Simulation summary

LDA on r²SCAN geometries gives the (0001) lamella of four cubic-stacked layers in hexagonal ruthenium in No. 194 (both faces together) (remark: not checked against measurements) a fault energy per unit area of 1361 mJ/m².

DD-r²SCAN predicts that a complex of an O vacancy and an O vacancy (V(O)–V(O)) in ferroelectric orthorhombic hafnium oxide (in its lowest form at each charge) (remark: the supercell may bias an open shell's anisotropy; not checked against measurements) has a rate of change of the formation energy with equibiaxial tensile strain in (001), charge +1, Fermi level at the top of the valence band of 34 meV/% and a formation energy strain slope, uniaxial tension ∥ [100], q = +1, E_F − E_VBM = 0 of 10 meV/%.

LDA predicts that monoclinic ZrO2, space group P21/c, doped with indium (6.25% of cation sites) and containing 1.56% compensating oxygen vacancies (stress-free, one quasi-random Zr30In2O63 cell) (remark: not checked against measurements) has a total energy difference with respect to the polar Pca2_1 polymorph of -35.7 meV per formula unit.

r²SCAN + a Boltzmann size-effect model gives LaNi2Si in R-3m ((11-20) top surface, current in that plane and perpendicular to [1-10-1], single crystal with fully diffuse surfaces) (remark: not checked against measurements; its bulk resistivity comes from a calculation that missed its lab check) a ρ_film (5 nm, 295 K) of 26.5 μΩ·cm, a ρ_film (10 nm, 295 K) of 22.6 μΩ·cm and a ρ_film (20 nm, 295 K) of 20.3 μΩ·cm.

HSE06 + one-dimensional multiphonon theory gives interstitial Ga in InGaZnO4 in P2/m (with its cations ordered, net spin 1 μB at charge +2 and 0 μB at charge +1, in a metastable form at charge +1) (remark: one charge is never the lowest (negative U); the same atoms are lower as another defect; from an extrapolated curve; near or past the s-wave limit, so it only shows fast capture; such values missed their lab check badly, and real capture can be far faster) a σ_n (direct multiphonon, 300 K, q = +2) of 1.5e-12 cm², a σ_n (direct multiphonon, 150 K, q = +2) of 2.5e-12 cm², a σ_n (direct multiphonon, 450 K, q = +2) of 1.2e-12 cm², a direct multiphonon rate coefficient for electron capture at T = 300 K into the defect with initial charge q = +2 of 3.6e-05 cm³/s and an activation energy of the electron capture cross-section near 300 K, charge state +2 of -0.02 eV.

PBE0-D3(BJ)//ωB97X-D3(BJ) predicts that the gas-phase dissociative electron attachment e⁻ + TaF5(SMe2) → TaF4(SMe2) + F⁻ (remark: not checked against measurements) has a reaction threshold energy from thermochemistry at 0 K of 2.86 eV.

r²SCAN+SOC gives tetragonal Ti2Rh in No. 139 (remark: not checked against measurements) a combined area of the spin-up and spin-down Fermi surfaces of 20.4 Å⁻², an average Fermi velocity of 4.88 ×10⁵ m/s and an electronic density of states at the Fermi energy, N(E_F) of 0.396 states/(eV atom).

r²SCAN+rVV10//rev-vdW-DF2 gives Sc(CH3C(O)CHC(CH2)O)(acac) adsorbed on Al/Sc-terminated Al3Sc(111) (acac: acetylacetonate) (remark: the same calculation in rev-vdW-DF2 missed its lab check) a formation energy taking Sc(s), CH4(g), H2O(g) and H2(g) as the reference states of 5.69 eV.

rev-vdW-DF2 predicts that the band of the torsion of OH bonded to Ga (one mode per cell) at the reacting site after the step H2O(g) → OH* + H* (at two bonded surface atoms (bare Ga and bare N)) on clean GaN(10-10) (1.3 nm² cell) (remark: not checked against measurements; the product may have lower forms) has a surface-normal component of the infrared intensity per cell of 0.0 km/mol.

r²SCAN ΔSCF on r²SCAN+rVV10 geometries gives a C atom (bonded to 3 H and C) of intact adsorbed EtCOOH on unpassivated silicon (100) in the p(2×2) tilted-dimer structure (coverage 0.85 per nm²) a C 1s binding energy (referenced to the vacuum level of the adsorbate-free surface, calibrated to one measured line) of 289.62 eV.

harmonic transition-state theory on rev-vdW-DF2 predicts that splitting of chemisorbed CH2C into adsorbed CHC and a hydrogen adatom on Si-terminated Mo5Si3(110) (remark: this method missed its lab check on barriers; the barrier may be too low, as DFT didn't follow the whole path) has a log10 of the forward rate coefficient in s⁻¹ at 200 °C of 3.2, a log10 of the forward rate coefficient in s⁻¹ at 300 °C of 5.0, a log10 of the forward rate coefficient in s⁻¹ at 400 °C of 6.2 and a log10(k_rev/s⁻¹) at 300 °C, per site at unit coverages of 5.8.

r²SCAN-D4/SMD//B3LYP-D4 with no outer waters gives the aqueous conversion of [CeCl(H2O)7]³⁺ (square antiprismatic, singlet) to [CeCl(H2O)9]³⁺ (bicapped square antiprismatic, singlet) (balanced by liquid water) (remark: not checked against measurements) a standard-state Gibbs free energy change (25 °C) of 28.2 kJ/mol.

scalar-relativistic LDA predicts that the isolated neutral K–Ge diatomic system (lowest electronic state found, relative to the separate atoms) (remark: not checked against measurements) has a two-body interaction energy at 1.1 Å separation of 67.87 eV, a two-body interaction energy at 1.2 Å separation of 45.01 eV, a two-body interaction energy at 1.3 Å separation of 29.90 eV, a two-body interaction energy at 1.4 Å separation of 19.97 eV, a two-body interaction energy at 1.5 Å separation of 13.42 eV and a two-body interaction energy at 1.6 Å separation of 9.042 eV.

r²SCAN+rVV10 gives zinc blende GaN doped with Zr on 12.5% of cation sites, charge-compensated by cation vacancies on 4.17% of cation sites (stress-free, one quasi-random Ga40Zr6N48 cell) (remark: not checked against measurements) a ΔE relative to wurtzite of 42.9 meV per formula unit.

r2SCAN predicts that heavily bismuth-doped 3C-SiC (F-43m, doping concentration 1.5×10²¹ cm⁻³, 3.12% Si-site substitution) (periodic array of neutral dopants, at the undoped r2SCAN lattice, no spin-orbit coupling) (remark: the same calculation in HSE06 missed its lab check) has an electron optical mass (pristine host, rigid-band model, same carrier concentration) of 0.372 m₀ and an unscreened plasma energy of the undoped host in the rigid-band approximation at the same electron concentration of 2.37 eV.

harmonic transition-state theory on r²SCAN+rVV10//rev-vdW-DF2 gives the reaction AlHI* → AlH* + I* on Al/Rh-terminated RhAl(110) (remark: the same calculation in rev-vdW-DF2 missed its lab check on barriers; a bond is so stretched that an adsorbate may be little more than its pieces) a log10 of the forward rate coefficient in s⁻¹ at 200 °C of 6.2, a log10 of the forward rate coefficient in s⁻¹ at 300 °C of 7.3 and a log10 of the forward rate coefficient in s⁻¹ at 400 °C of 8.0.

transition-state theory on rev-vdW-DF2//r²SCAN+rVV10 gives the reaction N-H* + MoCl5 → N-MoCl4* + HCl at a full inhibitor layer of CF3C2H4SH (bound by CF3C2H4SH + NH2* → C3H4SF3* + NH3; 3.4 per nm²), less one molecule per cell, on amorphous Si3N4 with 4.3 NH2 and 4.3 NH per nm² (1.16 nm² cell, gas at 10 Pa) (remark: not checked against measurements; from a constrained structure, not a true saddle; its edge-sharing tetrahedra may be unusually reactive; one patch of a glass that a learned potential made; the reference layer relaxed to a lower form; the slab has a lower form; with estimated vibrations) an E_a(from adsorbed state, 400 °C) in the Arrhenius rate law of 0.91 eV, a log10 of the first-order rate constant for reaction of the adsorbed species, in s⁻¹, at 400 °C of 5.6 and a log10 of the fraction of impinging molecules that react at 400 °C of -6.3.

RPBE//rev-vdW-DF2 predicts that H(ads) on Mo(110) with an existing CH2CHCHCH2 coverage of 1.8 nm⁻² (1.12 nm² cell) (remark: the same calculation in rev-vdW-DF2 missed its lab check on clean surfaces) has a ΔE_f (vs. H2(g)) of -0.62 eV and a change in E_ads with respect to the pristine surface (positive = less strongly bound) of -0.04 eV.

B2GP-PLYP-D3(BJ)//ωB97X-D3(BJ) gives the gas-phase ion-pair formation e⁻ + Co(tBu-dad) → Co⁺ + tBu-dad⁻ + e⁻ (tBu-dad: 1,4-di-tert-butyl-1,4-diazabutadiene) (remark: not checked against measurements; a ground state's spin is unsure) a reaction threshold energy from thermochemistry at 0 K of 9.40 eV.

r²SCAN+SOC predicts that 2H Cu3Al martensite (with the a axis shorter than b) (remark: not checked against measurements) has a combined area of the spin-up and spin-down Fermi surfaces of 39.7 Å⁻², an average Fermi velocity of 10.5 ×10⁵ m/s and an electronic density of states at the Fermi energy, N(E_F) of 0.310 states/(eV atom).

r²SCAN + T-matrix and Boltzmann transport gives F on As's site in zinc-blende AlAs in F-43m (charge +2, F relaxed off the site, no free-carrier scattering, 1e20 defects/cm³) (remark: this method missed its lab check on dopants that give free carriers) a mean phonon-defect scattering rate at 0.5 THz (mass perturbation only) of 0.0085 ns⁻¹, a mean phonon-defect scattering rate at 1 THz (mass perturbation only) of 0.14 ns⁻¹, a mean phonon-defect scattering rate at 1.5 THz (mass perturbation only) of 0.73 ns⁻¹, a mean phonon-defect scattering rate at 2 THz (mass perturbation only) of 2.5 ns⁻¹, a mean phonon-defect scattering rate at 3 THz (mass perturbation only) of 18 ns⁻¹ and a mean phonon-defect scattering rate at 4 THz (mass perturbation only) of 55 ns⁻¹.

LAK + Boltzmann transport with a constant mean free path predicts that monoclinic Rh3Te4 in No. 12 (r2SCAN structure, axes b < c < a) (remark: the same calculation in r2SCAN missed its lab check) has a 1/(e·abs(mean R_H)) at 295 K of 1.82 ×10²² cm⁻³ and a carrier Hall mobility normalised to a mean free path of 1 nm at 295 K of 1.60 cm2/V·s.

r²SCAN+rVV10 gives the ligand transfer F* + HCl → Cl* + HF, which hands Cl to a top Si atom (originally bonded to 3 O and 1 F) on F-covered amorphous SiO2 (4.1 F atoms/nm²) (1.45 nm² cell) (remark: not checked against measurements; one patch of a glass that a learned potential made) an adsorption energy of the unreacted molecule (negative = exothermic) of -0.29 eV, a reaction energy ΔE = E(separated products) − E(separated reactants) of 0.57 eV, a reaction energy from the separated reactants to the adsorbed products, before desorption of 0.24 eV and a desorption energy of the volatile product of 0.34 eV.

r²SCAN-D4//ωB97X-D3(BJ) predicts that the RuF(CO)4⁺ + F + 2e⁻ channel in electron ionization of gaseous RuF2(CO)4 (remark: not checked against measurements) has a reaction threshold energy from thermochemistry at 0 K of 11.70 eV.